DFT results

Crystal, System, Theory, Remark, "C 1s binding energy (referenced to the vacuum level of the adsorbate-free surface, calibrated to one measured line) [eV]"
"hydroxylated m-HfO2(-111) termination (per nm²: 2.3 terminal OH, 2.3 μ-OH, 2.3 H2O)", "C atom (in C2H6In; bonded to 3 H and In; one of 2 alike) of the adsorbed product of the step O-H* + InMe3 → O-InMe2* + CH4, θ = 0.76 nm⁻²", r²SCAN ΔSCF on r²SCAN+rVV10 geometries, "its lab check passed, but had no case like this; the product may have lower forms", 288.75